Calculated properties

## LuLi₂KSb₂ (No. 164), titanium on the lutetium site, 1 in every 4 substituted
r2SCAN results
lattice parameter a: 4.653 Å
lattice parameter c: 8.420 Å
average distance from the dopant site to its 12 nearest neighbors: 3.084 Å
relative change in volume per atom: -1.597 %

## MoW₃C₄ (No. 187)
r2SCAN results
lattice parameter a: 2.912 Å
lattice parameter c: 11.33 Å

## cesium diiodobromide (CsI₂Br) (No. 62)
r2SCAN results
lattice parameter a: 10.99 Å
b lattice parameter: 6.721 Å
lattice parameter c: 9.852 Å
ρ: 4.260 g/cc
average nearest-neighbour interatomic distance: 3.054 Å
shortest interatomic distance: 2.840 Å

## Ca2RhIn3 (R-3m), Ti substituting for Ca, 1 in 8
r2SCAN results
lattice parameter a: 5.892 Å
lattice parameter c: 13.65 Å
average distance from the dopant site to its 16 nearest neighbors: 3.385 Å
relative change in volume per atom: -2.055 %

## In3Al5N8 (Cm), Mg substituting for Al (site 4 of 5), 1 in 10
r2SCAN results
lattice parameter a: 12.03 Å
b lattice parameter: 3.256 Å
lattice parameter c: 11.46 Å
average distance from the dopant site to its 4 nearest neighbors: 2.085 Å
relative change in volume per atom: 1.404 %

## MoCsTeO₆ (No. 149)
r2SCAN results
lattice parameter a: 5.346 Å
lattice parameter c: 6.611 Å
ρ: 4.591 g/cc
average nearest-neighbour interatomic distance: 2.080 Å
shortest interatomic distance: 1.947 Å

## Co₉Ir₂Ru (No. 187), iron on the cobalt site (site 5 of 5), Fe doping level: 2.78%
PBEsol results
lattice parameter a: 2.572 Å
lattice parameter c: 24.08 Å
average distance from the dopant site to its 12 nearest neighbors: 2.529 Å
relative change in volume per atom: -0.007 %

## CdSnWO6 (P42nm)
r2SCAN results
lattice parameter a: 4.840 Å
lattice parameter c: 9.520 Å

## ZnRh₂Ir (No. 119)
r2SCAN results
lattice parameter a: 3.811 Å
lattice parameter c: 7.554 Å
ρ: 14.03 g/cc
average nearest-neighbour interatomic distance: 2.683 Å
shortest interatomic distance: 2.683 Å

## BiAuCa₂ (No. 225)
r2SCAN results
lattice parameter a: 7.583 Å
ρ: 7.404 g/cc
average nearest-neighbour interatomic distance: 3.284 Å
shortest interatomic distance: 3.284 Å

## CuBiSF2 (Cmcm)
r2SCAN results
lattice parameter a: 3.863 Å
b lattice parameter: 12.63 Å
lattice parameter c: 7.251 Å

## Ba₄PoI₄ (No. 12), sulfur on the iodine site (5-fold site), 1 in every 12 substituted
r2SCAN results
lattice parameter a: 16.18 Å
b lattice parameter: 4.956 Å
lattice parameter c: 12.14 Å
average distance from the dopant site to its 5 nearest neighbors: 3.154 Å
relative change in volume per atom: -0.957 %

## tetragonal YNbO4 (I41/a)
r2SCAN results
lattice parameter a: 5.198 Å
lattice parameter c: 10.98 Å
measured: a = 5.186, c = 11.075 Å (scheelite type)

## Mg4Zn3O7 (R3), Al substituting for Zn, 1 in 6
r2SCAN results
lattice parameter a: 7.950 Å
lattice parameter c: 7.353 Å
average distance from the dopant site to its 6 nearest neighbors: 1.974 Å
relative change in volume per atom: 1.022 %

## Ta2PdS6 (C2/m), V substituting for Ta, 25% V
r2SCAN+D3(BJ) results
lattice parameter a: 11.81 Å
b lattice parameter: 3.226 Å
lattice parameter c: 9.882 Å
average distance from the dopant site to its 7 nearest neighbors: 2.422 Å
relative change in volume per atom: -2.448 %

## Ti₃Pb₂O₈ (No. 12)
HSE06 results
lattice parameter a: 12.79 Å
b lattice parameter: 5.976 Å
lattice parameter c: 5.130 Å
ρ: 6.176 g/cc
average nearest-neighbour interatomic distance: 1.987 Å
conventional unit cell angle β: 109.8 deg